First-principles data

* ScGaAlN$_{3}$ (space group #44), at a pressure of 5 GPa: r2SCAN lowest optical phonon at the zone centre (negative if imaginary) 174.8 cm⁻¹, mean lattice thermal conductivity at 300 K 9.606 W/(m K), mean lattice thermal conductivity at 300 K with a single isotope of each element 9.629 W/(m K)
* CaCu$_{2}$SiS$_{4}$ (space group #121), +1.6% strain along [100], no Poisson relaxation: PBEsol lowest optical phonon at the zone centre (negative if imaginary) 61.67 cm⁻¹, mean electronic relative permittivity 7.041, long-wavelength refractive index (mean over directions) 2.653
* ZrNiAgAl (space group #187): EAM (force field) lowest optical phonon at the zone centre (negative if imaginary) 75.71 cm⁻¹
* Cs$_{4}$BeSb$_{2}$ (space group #166): PBEsol lowest optical phonon at the zone centre (negative if imaginary) 24.75 cm⁻¹, mean electronic relative permittivity 5.203, long-wavelength refractive index (mean over directions) 2.281